According to r2SCAN, Sc2ZnAl2 (P4/mbm) has an average net Bader charge per Sc atom of 1.39 e, an average net Bader charge per Zn atom of -1.58 e and an average net Bader charge per Al atom of -0.60 e.